We ran hybrid DFT (HSE06) on a neutral Ge self-interstitial (Ge_i) in monoclinic tin germanide (SnGe5) (space group #4) (24-atom simulation cell) and found that its computed E_gap (HOMO-LUMO) is 0.000 eV.